DFT results

B2GP-PLYP-D3(BJ)//ωB97X-D3(BJ) predicts that gaseous BMe(OH)2 (name: dihydroxy(methyl)borane) (remark: not checked against measurements) has a vertical ionization energy of 11.99 eV and an adiabatic ionization energy of 10.48 eV.